{"formula": "amorphous Sb49Te29Se22", "xc": "r2SCAN with HSE06's shift", "remark": "a learned potential made the glass; this method failed a lab check: Tauc gap, between like materials", "calculated Tauc optical gap [eV]": 0.665}
{"formula": "amorphous Si9Ge7Te62Se22", "xc": "r2SCAN with HSE06's shift", "remark": "a learned potential made the glass; this method failed a lab check: Tauc gap, between like materials", "calculated Tauc optical gap [eV]": 0.805}
{"formula": "amorphous Si84B16 oxynitride with 59% N", "xc": "DFT (r2SCAN)", "remark": "a learned potential made the glass", "static relative permittivity": 6.24}
{"formula": "Ge0.5S0.21In0.16Te0.13 glass", "xc": "r2SCAN with HSE06's shift", "remark": "a learned potential made the glass; this method failed a lab check: Tauc gap, between like materials", "calculated Tauc optical gap [eV]": 0.346}
{"formula": "La0.48Ti0.31Nb0.21O1.86 glass", "xc": "r2SCAN with HSE06's shift", "remark": "a learned potential made the glass", "calculated Tauc optical gap [eV]": 4.59, "refractive index at 633 nm": 2.144}
{"formula": "Zn0.4In0.33Sn0.17Zr0.1O1.44 glass", "xc": "r2SCAN with HSE06's shift", "remark": "a learned potential made the glass", "refractive index at 633 nm": 2.076}
{"formula": "amorphous Fe56Hf18Si16Ta10", "xc": "DFT (r2SCAN)", "remark": "a learned potential made the glass", "gravimetric density [g/cm^3]": 10.08, "CN_avg": 12.4, "bond length averaged over all bonds [Å]": 2.718, "ΔE_form [eV per atom]": -0.104}
{"formula": "S0.665Ge0.335 glass", "xc": "hybrid DFT (HSE06)", "remark": "a learned potential made the glass", "calculated electronic band gap ignoring tail states [eV]": 3.01}
{"formula": "SiBH glass (atomic ratio Si:B:H = 28:54:18, density 1.640 g/cm³)", "xc": "r2SCAN+rVV10", "remark": "a learned potential made the glass", "Young's modulus of elasticity [GPa]": 74.6, "CN_avg": 5.24, "bond length averaged over all bonds [Å]": 1.937, "ΔE_form [eV per atom]": 0.188, "scalar pressure [GPa]": -1.4}
{"formula": "Zr0.78Si0.12Ta0.1Ox glass", "xc": "r2SCAN with HSE06's shift", "remark": "a learned potential made the glass", "calculated Tauc optical gap [eV]": 4.98, "refractive index at 633 nm": 2.126}
{"formula": "In0.75Mg0.25O1.38 glass", "xc": "r2SCAN+rVV10", "remark": "a learned potential made the glass", "gravimetric density [g/cm^3]": 6.176, "Young's modulus of elasticity [GPa]": 112, "average number of nearest neighbors per cation": 5.35, "bond length averaged over all bonds [Å]": 2.128, "ΔE_form [eV per atom]": -2.00}
{"formula": "S0.631As0.24Se0.129 glass", "xc": "r2SCAN+D3", "remark": "a learned potential made the glass", "energy of formation per atom [eV per atom]": 0.000233}
{"formula": "amorphous Si63H19N18 at 2.310 g/cm³", "xc": "DFT (r2SCAN)", "remark": "a learned potential made the glass", "static relative permittivity": 11.3}
{"formula": "hafnium aluminum silicon zirconium oxynitride glass (Hf0.76Al0.14Si0.05Zr0.05O1.11N0.547)", "xc": "DFT (r2SCAN)", "remark": "a learned potential made the glass", "static relative permittivity": 21.7}
{"formula": "Zr0.63Al0.37O1.81 glass", "xc": "r2SCAN+rVV10", "remark": "a learned potential made the glass", "gravimetric density [g/cm^3]": 4.760, "Young's modulus of elasticity [GPa]": 129, "average number of nearest neighbors per cation": 5.76, "bond length averaged over all bonds [Å]": 2.033, "ΔE_form [eV per atom]": -3.51}
{"formula": "Zr0.81Ti0.11La0.08Ox glass", "xc": "DFT (r2SCAN)", "remark": "a learned potential made the glass", "static relative permittivity": 24.3}
{"formula": "Ta0.71Bi0.29O2.21 glass", "xc": "r2SCAN with HSE06's shift", "remark": "a learned potential made the glass", "calculated Tauc optical gap [eV]": 4.15, "refractive index at 633 nm": 2.229}
{"formula": "hafnium aluminum oxynitride glass (Hf0.58Al0.42O0.99N0.533)", "xc": "r2SCAN+rVV10", "remark": "a learned potential made the glass", "gravimetric density [g/cm^3]": 7.552, "Young's modulus of elasticity [GPa]": 168, "average number of nearest neighbors per cation": 5.32, "bond length averaged over all bonds [Å]": 2.029, "ΔE_form [eV per atom]": -2.78}
{"formula": "amorphous Zn54In22Sn19Ga5 oxide", "xc": "r2SCAN+rVV10", "remark": "a learned potential made the glass", "gravimetric density [g/cm^3]": 6.131, "Young's modulus of elasticity [GPa]": 105, "average number of nearest neighbors per cation": 4.86, "bond length averaged over all bonds [Å]": 2.046, "ΔE_form [eV per atom]": -1.68}
{"formula": "Se-Te-Ge glass (30 at.% Te and 20 at.% Ge, balance Se)", "xc": "r2SCAN+rVV10", "remark": "a learned potential made the glass", "gravimetric density [g/cm^3]": 4.650, "Young's modulus of elasticity [GPa]": 15.6, "CN_avg": 2.45, "bond length averaged over all bonds [Å]": 2.489, "ΔE_form [eV per atom]": -0.0820}
{"formula": "Ti0.69Hf0.23Zr0.08Ox glass", "xc": "DFT (r2SCAN)", "remark": "a learned potential made the glass", "static relative permittivity": 30.4}
{"formula": "amorphous In59Sn21Zn20 oxide", "xc": "DFT (r2SCAN)", "remark": "a learned potential made the glass", "static relative permittivity": 15.1}
{"formula": "Al0.5Si0.3Li0.2O1.45 glass", "xc": "r2SCAN with HSE06's shift", "remark": "a learned potential made the glass", "calculated Tauc optical gap [eV]": 6.19, "refractive index at 633 nm": 1.583}
{"formula": "silicon magnesium boron oxynitride glass (Si0.72Mg0.23B0.05O0.476N0.846)", "xc": "DFT (r2SCAN)", "remark": "a learned potential made the glass", "static relative permittivity": 8.30}
{"formula": "amorphous Al70Si14Hf9Y7 oxide", "xc": "r2SCAN with HSE06's shift", "remark": "a learned potential made the glass", "calculated Tauc optical gap [eV]": 6.03, "refractive index at 633 nm": 1.707}
{"formula": "Te0.87P0.13 glass", "xc": "r2SCAN with HSE06's shift", "remark": "a learned potential made the glass", "refractive index at 1550 nm": 4.804}
{"formula": "Al0.36Hf0.34Zr0.3O1.82 glass", "xc": "r2SCAN+rVV10", "remark": "a learned potential made the glass", "gravimetric density [g/cm^3]": 6.315, "Young's modulus of elasticity [GPa]": 152, "average number of nearest neighbors per cation": 5.75, "bond length averaged over all bonds [Å]": 2.029, "ΔE_form [eV per atom]": -3.54}
{"formula": "amorphous Si74H26 at 1.941 g/cm³", "xc": "r2SCAN+rVV10", "remark": "a learned potential made the glass", "Young's modulus of elasticity [GPa]": 68.6, "CN_avg": 3.98, "bond length averaged over all bonds [Å]": 2.361, "ΔE_form [eV per atom]": 0.222, "scalar pressure [GPa]": -0.45}
{"formula": "Se-Sb-Te glass (40 at.% Sb and 10 at.% Te, balance Se)", "xc": "r2SCAN with HSE06's shift", "remark": "a learned potential made the glass", "refractive index at 1550 nm": 3.497}
{"formula": "Al0.77Zr0.16Hf0.07Ox glass", "xc": "r2SCAN with HSE06's shift", "remark": "a learned potential made the glass", "calculated Tauc optical gap [eV]": 5.63, "refractive index at 633 nm": 1.811}
{"formula": "Hf0.55Zr0.36Si0.09Ox glass", "xc": "DFT (r2SCAN)", "remark": "a learned potential made the glass", "static relative permittivity": 19.4}
{"formula": "Y0.43Zr0.43Hf0.14O1.78 glass", "xc": "r2SCAN with HSE06's shift", "remark": "a learned potential made the glass", "calculated Tauc optical gap [eV]": 5.21, "refractive index at 633 nm": 2.089}